Te (#12); DFT-r2SCAN; shortest distance from Te to another atom 3.042 Å